DFT results

r²SCAN predicts that trigonal NiAuIn$_2$ (P$\bar{3}$m1) has a shear modulus G of 26.9 GPa and an E-modulus of 74 GPa. HSE gives cubic KVMoF$_6$ (F$\bar{4}$3m) an average volume per atom of 16 A^3/atom. GGA-PBE gives monoclinic Ta$_6$Cu$_5$Al$_5$Si$_2$ (C2/m) a mass density of 10.19 g/cm3, an energy above the lowest-energy combination of other phases of 38 meV atom⁻¹, an E$_{coh}$ per atom of 5.48 eV/atom and a D(E$_F$) of 0.44 per eV per atom. r²SCAN predicts that CePtSi (Imm2) has an E$_{form}$ of -1.2 eV/atom.